Computed values

- monoclinic gallia, substitutional iridium impurity at the gallium site, octahedral Ga site, neutral: PBEsol minimum principal value of the onsite force-constant tensor Φ<sub>ii</sub> of the iridium atom 34.2 eV/Å², on-site force constant of Ir along the intermediate principal axis 42.7 eV/Å², maximum principal value of the onsite force-constant tensor Φ<sub>ii</sub> of the iridium atom 45.3 eV/Å²